Calculated properties

crystal  case  theory  remark  segregation energy from a substitutional site in bulk Ru (negative if bound) (most stable site) [eV]
Zr at the (10-12)[1-210] symmetric tilt grain boundary in hcp Ru  one solute atom per 0.69 nm²  DFT (r2SCAN)  this method missed its lab check  -1.01